Within HSE06 at r2SCAN's lattice, O-site N paired with a H interstitial defect (N_O–Hᵢ) in polar orthorhombic hafnia in Pca2₁ (charge state -2, 4-fold coordinated O site, C1 symmetry) is found to have an average distance between the defect H atom and 2 neighboring Hf atoms of 1.991 Å and an average distance between the defect N atom and 4 neighboring Hf atoms of 2.119 Å.